Si-doped BAs (F-43m, 6.25% of B sites substituted, 2.3×10²¹ cm⁻³), without spin-orbit coupling, periodic arrangement of neutral dopant atoms, undoped bulk r2SCAN cell dimensions by LAK on r²SCAN geometries (remark: not checked against measurements) -> Fermi level above the conduction band edge (undoped host with as many electrons in rigid bands) 0.436 eV, density of states at the Fermi level (undoped host with as many electrons in rigid bands) 9.3e+21 per eV per cm³
S-doped 3C-SiC (F-43m, 7.6×10²⁰ cm⁻³, 1.56% of Si sites substituted), neutral dopants in a periodic supercell, lattice constants fixed at the undoped r2SCAN values, -43m site symmetry, without SOC by LAK on r²SCAN geometries (remark: not checked against measurements; another form is close in energy, and other methods may prefer it) -> Fermi level above the conduction band edge (undoped host with as many electrons in jellium) 0.631 eV
rutile GeO2:Sb (P42/mnm) with Sb_Ge on 6.25% of Ge sites, 2.2×10²¹ cm⁻³, without spin-orbit coupling, periodic arrangement of neutral dopant atoms, undoped bulk r2SCAN cell dimensions by DFT (r2SCAN) (remark: not checked against measurements) -> Fermi level above the conduction band edge (undoped host with as many electrons in rigid bands) 1.567 eV, density of states at the Fermi level (undoped host with as many electrons in rigid bands) 3e+21 per eV per cm³
InAlP2 (P-4m2) with 3.12% of the P sites occupied by Se (6.8×10²⁰ cm⁻³), ordered alloy, periodically repeated neutral dopants, lattice constants fixed at the undoped r2SCAN values, no SOC by HSE06 on r²SCAN geometries (remark: not checked against measurements) -> Fermi level above the conduction band edge (undoped host with as many electrons in rigid bands) 0.297 eV, density of states at the Fermi level (undoped host with as many electrons in rigid bands) 4.6e+21 per eV per cm³
In_Cd-doped wurtzite CdSe (P63mc, 2.78% of Cd sites, 4.9×10²⁰ cm⁻³), ordered doping with neutral centers, lattice parameters constrained to undoped r2SCAN+rVV10 values, excluding spin-orbit coupling by LAK on r²SCAN geometries (remark: not checked against measurements) -> Fermi level above the conduction band edge (undoped host with as many electrons in rigid bands) 1.016 eV, density of states at the Fermi level (undoped host with as many electrons in rigid bands) 1.1e+21 per eV per cm³
MgZnO2 (Pmc21) with 12.5% of the Mg sites occupied by Ce (2.6×10²¹ cm⁻³), ordered alloy, periodically repeated neutral dopants, lattice constants fixed at the undoped r2SCAN values, no SOC by DFT (r2SCAN) (remark: not checked against measurements; the Fermi level is uncertain) -> Fermi level above the conduction band edge 1.395 eV